DFT results

the gas-phase dissociative ionization e⁻ + CH2FCl → CH2F⁺ + Cl + 2 e⁻ / B2GP-PLYP-D3(BJ)//ωB97X-D3(BJ) (remark: this method's mean absolute error is over its lab check's limit) / thermochemical threshold energy at 0 K: 12.50 eV
gaseous FeOBr2, name: dibromooxoiron / ωB97M-V//ωB97X-D3(BJ) (remark: not checked against measurements) / adiabatic ionization energy (the cation is rearranged): 9.37 eV / vertical electron affinity: 3.80 eV / adiabatic electron affinity: 4.34 eV
the gas-phase dissociation TiCl4(AsH3) → TiCl4 + AsH3 / B2GP-PLYP-D3(BJ)//ωB97X-D3(BJ) (remark: not checked against measurements) / bond dissociation energy at 0 K: 0.17 eV
Al(CH3)2F adsorbate on the Al/Ni-terminated NiAl(110) facet / RPBE//rev-vdW-DF2 (remark: the same calculation in rev-vdW-DF2 missed its lab check) / adsorption energy (negative if bound): -0.48 eV / formation energy (against Al(s), CH4(g), HF(g) and H2(g)): -0.45 eV
gaseous HfCl(OMe)⁺, doublet, cation of: chloro(methoxo)hafnium / ωB97X-D3(BJ) / Hirshfeld charge on the Hf atom: 1.07 e / Hirshfeld charge on the Cl atom: -0.07 e / Hirshfeld charge on the methoxo ligand: 0.00 e / Hirshfeld spin population on the Hf atom: 0.97 / Hirshfeld spin population on the Cl atom: 0.02 / Hirshfeld spin population on the methoxo ligand: 0.01
amorphous In-Ga-Zn oxide (In:Ga:Zn = 3:1:1), Zn atom (bonded to 4 O at 1.91 to 2.02 Å), defect-free, quenched sample 2 / r²SCAN with semicore states (remark: such values missed their lab check; a learned potential made the glass; the sign means little, as η is near 1) / quadrupole coupling C_Q of ⁶⁷Zn: -14.6 MHz
amorphous Al2O3 with 7.2 OH per nm², O atom (bonded to C, and to Al of the surface) of intact adsorbed tBuCOOH, coverage 0.90 per nm² / HSE06 ΔSCF on r²SCAN+rVV10 geometries (remark: not checked against measurements; one small patch, and a learned potential made the glass; the surface is metastable, as it has a lower form) / core-level O 1s binding-energy shift (relative to O bonded to C in gaseous tBuCOOH): 0.49 eV
diamond cubic Si, complex formed by substitutional nitrogen and a silicon vacancy, lowest formation energy configuration for each q / r²SCAN (remark: the spin is unsure) / lowest principal value of the elastic dipole (positive if it expands the crystal) (charge -1, Fermi level at the valence band top): -41.8 eV / middle principal value of the elastic dipole (positive if it expands the crystal) (charge -1, Fermi level at the valence band top): -23.1 eV / highest principal value of the elastic dipole (positive if it expands the crystal) (charge -1, Fermi level at the valence band top): -7.3 eV
amorphous HfSiO4, reaction Hf-O + H2O → Hf-OH + H-O of one molecule with one Hf-O bond, at one 2.1 Å bond picked for a low transition state, with the attacked Hf bonded to 5 O, and the leaving O to 3 Hf at angles of 97° and 108° to the bond / PBE0-D3(BJ) on r²SCAN+rVV10 geometries (remark: a learned potential made the glass; the attacked bond doesn't fully break) / calculated gap of the cell at Γ (at the transition state): 6.72 eV / calculated gap of the cell at Γ (in the product): 6.69 eV
amorphous indium gallium zinc oxide with an atomic ratio of In:Ga:Zn = 5:1:6, In atom (bonded to 5 O; 3.52 Å from the defect) at an O vacancy holding one H (charge -1; as H on metal; the missing O was bonded to 1 In, 1 Ga and 1 Zn; nearest metals Ga at 1.6 Å, In at 2.2 Å, Zn at 2.9 Å, In at 3.3 Å and In at 3.5 Å) / r²SCAN (remark: such values missed their lab check, which had only other elements; a learned potential made the glass; it may ionize in a larger cell; metals trap two of the electrons, and in HSE06 such forms are almost never as stable as charge +1) / quadrupole coupling C_Q of ¹¹⁵In: -217 MHz / field-gradient asymmetry η: 0.86
gas-phase reaction GaCl2(OiPr) → GaHCl2 + Me2CO / PBE0-D3(BJ) (remark: not checked against measurements) / activation enthalpy at 298 K (one step): 111.0 kJ/mol / activation entropy at 298 K and 1 bar (one step): -15 J/(mol K)
orthorhombic (Pca2_1) Hf0.5Zr0.5O2(111) ferroelectric capacitor with Ru(0001) electrodes at zero bias, 6 cation planes thick, ordered alloy, hcp Ru strained to fit the film, abrupt single-domain model, polarization counted from cubic fluorite, with W in place of all the outermost cations and 1 O added for each outermost cation at its top interface, polarized toward the top interface / TASK on r²SCAN+rVV10 geometries (remark: not checked against measurements; the film became distorted at an interface) / out-of-plane electric field in the film (negative if it opposes the polarization): -2.8 MV/cm
elementary step CH3OH* → CH2OH* + H* over Mo(110) in the presence of 1.7 adsorbed PhEt molecules per nm², 1.75 nm² cell, PhEt: ethylbenzene / optB88-vdW//rev-vdW-DF2 (remark: not checked against measurements; the search may have missed a lower arrangement of the layer) / reaction energy (each species adsorbed separately): -0.55 eV
amorphous In-Ga oxide (In:Ga = 1:1), In atom (bonded to 5 O; 3.50 Å from the defect) at an O vacancy holding one H (charge +1; as H on metal; the missing O was bonded to 1 In and 3 Ga; nearest metals Ga at 1.8 Å, In at 2.0 Å, Ga at 2.5 Å, Ga at 2.7 Å and Ga at 3.0 Å) / LAK on r²SCAN geometries (remark: such values missed their lab check, which had only other elements; a learned potential made the glass) / quadrupole coupling C_Q of ¹¹⁵In: -327 MHz
HCl/m-HfO2(-111) (clean surface), coverage 0.76 per nm², reacted: split into Cl (on Hf) and H (on O), 1 Cl-H bond opened / rev-vdW-DF2//r²SCAN+rVV10 (remark: not checked against measurements) / reactive adsorption energy from the gas (negative if exothermic): -1.91 eV
CH3 adsorbed on Al-terminated θ-CuAl2(001) precovered with 2.2 acac per nm², 1.83 nm² cell, acac: acetylacetonate / rev-vdW-DF2 (remark: this method missed its lab check on clean surfaces; the surface itself rearranges; the layer rearranges into a higher form than its reference, and a lower one may exist; the layer has a lower arrangement that the search missed) / adsorption energy (negative if bound): -2.18 eV
gas-phase reaction SiH3(NiPr2) + NH3 → SiH2(NH2)(NiPr2) + H2 / ωB97M-V//PBE0-D3(BJ) / reaction enthalpy at 298 K: -52.8 kJ/mol / Gibbs energy of reaction at 298 K and 1 bar: -43 kJ/mol / Gibbs energy of reaction at 500 K and 1 bar: -37 kJ/mol / Gibbs energy of reaction at 700 K and 1 bar: -32 kJ/mol
rutile TiO2 with 2 Al for Ti and 2 interstitial H in 8 formula units, lowest arrangement found, stress-free, space group P1 / r²SCAN+rVV10 (remark: not checked against measurements) / effective coordination number of Al: 6 / largest displacement of Al from its ideal site: 0.04 Å / largest displacement of O from its ideal site: 0.24 Å / mean bond length of H: 0.983 Å / shortest bond of H: 0.981 Å / effective coordination number of H: 1
a single Mo adatom on Cu(111) with Ti in a quarter of its top layer / transition-state theory on r²SCAN+rVV10 (remark: not checked against measurements; the added element's arrangement is assumed; the prefactor is assumed, and may be tenfold off) / rate per path of exchange with a surface atom (25 °C): 26 s⁻¹ / rate per path of exchange with a surface atom (100 °C): 4900 s⁻¹ / rate per path of exchange with a surface atom (250 °C): 1.9e+06 s⁻¹ / rate per path of exchange with a surface atom (400 °C): 5.4e+07 s⁻¹
amorphous indium gallium zinc oxide with an atomic ratio of In:Ga:Zn = 4:1:1, O atom (bonded to 3 In and 1 Zn at 1.86 to 2.36 Å), defect-free, melt-quenched sample 2 / r²SCAN (remark: such values missed their lab check; a learned potential made the glass) / quadrupole coupling C_Q of ¹⁷O: 1.41 MHz / field-gradient asymmetry η: 0.72
hydroxylated (0001) surface of hexagonal La2O3 with 10.0 OH groups per nm², reaction aniline → NHPh* + H* (by N-H scission), 1.20 nm² periodic slab, gas held at 10 Pa / transition-state theory on rev-vdW-DF2//r²SCAN+rVV10 (remark: this method missed its lab check on sticking probabilities; includes a rearrangement of the surface; the product can fall back, so it assumes a further step that takes 1 s; the product is barely a minimum; the slab has a lower form; the surface has many forms, and lower ones may exist; with estimated vibrations) / log10 of the net rate per site in s⁻¹, ignoring competing reactions (150 °C): -7.0 / log10 of the net rate per site in s⁻¹, ignoring competing reactions (250 °C): -8.4 / log10 of the net rate per site in s⁻¹, ignoring competing reactions (350 °C): -9.3 / log10 of the net rate per site in s⁻¹, ignoring competing reactions (450 °C): -10.0
methylated amorphous SiO2 as a model for SiOCH, with 2.8 Si–CH3 nm⁻² and 1.4 OH nm⁻², H2O adsorbed on a full inhibitor layer of butylphosphonic acid (bound by BuPO3H2 + OH* → PC4H10O3* + H2O; 0.7 per nm²), 1.45 nm² periodic slab, gas held at 10 Pa / transition-state theory on r²SCAN+rVV10 (remark: this method missed its lab check on layers' densities and losses; one patch of a glass that a learned potential made; the slab may have a lower form) / log10 of the equilibrium fractional coverage by the intact molecule, ignoring reactions (250 °C): -6.7
*CH2NC(CH3)NC → *CHNC(CH3)NC + *H over Rh(111) / harmonic transition-state theory on RPBE//rev-vdW-DF2 / log10 of the forward rate constant in s⁻¹ (200 °C): 9.3 / log10 of the forward rate constant in s⁻¹ (300 °C): 10.0 / log10 of the forward rate constant in s⁻¹ (400 °C): 10.4 / log10 of the backward rate constant in s⁻¹ (300 °C, per site at unit coverages): 7.1
intermediate of the gas-phase oxidative addition Mo(CH2CHCH2)Cp(CO) + Si2H6 → Mo(CH2CHCH2)(SiH3)2Cp(CO), singlet state, old and new bonds both present / PBE0-D3(BJ)//ωB97X-D3(BJ) (remark: not checked against measurements) / enthalpy at 298 K relative to the separated reactants: -148.7 kJ/mol
gaseous tris(acetylacetonato)gallium (Ga(acac)3), O atom (bonded to C and Ga; one of 6 alike), gas phase, single molecule / r²SCAN on r²SCAN+rVV10 geometries / Bader charge of O (ground state): -1.21 e / Bader charge of O (with the core hole, counting its charge): -0.72 e
second intermediate in the aqueous cleavage of the Si-N bond of Si(NH2)3-NHSi(OH)3 (a cluster model of silicon nitride) by acid hydrolysis with H3O⁺, 3 further explicit waters, etchant at 1 mol/L, associative path; at this point: adduct / B3LYP-D4/C-PCM / Si-N distance (bond to the leaving group): 1.754 Å / Si-O distance (new bond): 1.795 Å / angle between the new bond and the bond to the leaving group: 90 degrees
amorphous In-Zn oxide (In:Zn = 2:1), O atom (bonded to 4 In; 2.58 Å from the defect) at an O vacancy (charge +2; the missing O was bonded to 3 In; nearest metals In at 2.2 Å, In at 2.4 Å, In at 2.6 Å, In at 3.2 Å and Zn at 3.3 Å) / r²SCAN (remark: such values missed their lab check; a learned potential made the glass; the sign means little, as η is near 1) / quadrupole coupling C_Q of ¹⁷O: 2.76 MHz / field-gradient asymmetry η: 0.93
amorphous indium gallium zinc oxide with an atomic ratio of In:Ga:Zn = 4:2:3, In atom (bonded to 5 O at 2.10 to 2.16 Å), defect-free, melt-quenched sample 6 / r²SCAN with semicore states (remark: such values missed their lab check, which had only other elements; a learned potential made the glass; the sign means little, as η is near 1) / quadrupole coupling C_Q of ¹¹⁵In: 129 MHz
wurtzite GaN [P63mc], Er on Ga's site, neutral / HSE (remark: from a small supercell, whose images affect the defect strongly) / distance from Er to N (the 3 nearest N): 2.14 Å / stretching force constant between Er and N (the 3 nearest N): 12.4 eV/Å² / distance from Er to N (the 4th nearest N): 2.17 Å / stretching force constant between Er and N (the 4th nearest N): 10.5 eV/Å²
Al3Zr [I4/mmm], substitutional C (C_Al) in the off-centre configuration, Al site (4e) in the ZrAl3-type structure / GGA-PBEsol (remark: not checked against measurements) / formation energy relative to that of C's most stable site (extreme Al-rich limit, where a native defect costs no energy): 2.14 eV / formation energy relative to that of C's most stable site (extreme Zr-rich limit, where a native defect costs no energy): 1.27 eV / formation energy relative to that of C's most stable site (chemical potentials midway between their two extremes): 1.71 eV
CuCl(110), reaction Cu* + Cl* + CH3COOH(g) → Cu vacancy + Cu(CH3COO)(g) + HCl(g) at a top Cu atom (originally bonded to 3 Cl), A = 1.60 nm² per surface cell / ωB97M-V//r²SCAN+rVV10 (remark: r2SCAN+rVV10 missed its lab check on which materials etch; the whole slab distorted, so it may not be the real surface) / overall reaction energy per atom removed: 3.77 eV
a-TiO2 (4.1 OH/nm²), reaction [C2H3O2]* + Ru(tmm)(CO)3 → [C2H3O2]Ru(tmm)(CO)2* + CO (Ru(tmm)(CO)3 = tricarbonyl(trimethylenemethane)ruthenium) at a full inhibitor layer of acetic acid (bound by AcOH + OH* → C2H3O2* + H2O; 4.1 per nm²), slab cell with a surface area of 1.46 nm² / rev-vdW-DF2//r²SCAN+rVV10 (remark: not checked against measurements; an unconfirmed saddle; one patch of a glass that a learned potential made) / transition-state energy (relative to the separated reactants): 1.22 eV / activation barrier (from the adsorbed state): 1.90 eV